DFT results

We ran WC on an ultrathin sheet of TiCl3 and found that its vacuum work function is 5.13 eV. We ran GGA-PBEsol on an ultrathin sheet of TaS2 (+1.5% biaxial strain in its plane) and found that its vacuum work function is 5.08 eV.